We ran r2SCAN+rVV10 on C16H22Fe3N2O20P4 in P-1 and found that its PDOS(E_F) of nitrogen 2p orbitals per eV per atom of N is 0.57, its PDOS(E_F) of hydrogen 1s orbitals per eV per atom of H is 0.002, its PDOS(E_F) of iron 3d orbitals per eV per atom of Fe is 1.51, its PDOS(E_F) of carbon 2p orbitals per eV per atom of C is 0.24, its PDOS(E_F) of phosphorus 3p orbitals per eV per atom of P is 0.008 and its PDOS(E_F) of oxygen 2p orbitals per eV per atom of O is 0.013.
When Ag₂Sc₃Zn in P4/mmm, No. 123 is calculated with r2SCAN, the PDOS(E_F) of scandium 3d orbitals per eV per atom of Sc is 0.95, the PDOS(E_F) of silver 4d orbitals per eV per atom of Ag is 0.062 and the PDOS(E_F) of zinc 3d orbitals per eV per atom of Zn is 0.017.
When As₂SbTeY₄ in P2/m, No. 10 is calculated with r2SCAN+rVV10, the PDOS(E_F) of tellurium 5p orbitals per eV per atom of Te is 0.061.
We ran r2SCAN on monoclinic CoSb2 in P21/c and found that its PDOS(E_F) of cobalt 3d orbitals per eV per atom of Co is 0.18, its PDOS(E_F) of antimony 5s orbitals per eV per atom of Sb is 0.007 and its PDOS(E_F) of antimony 5p orbitals per eV per atom of Sb is 0.065.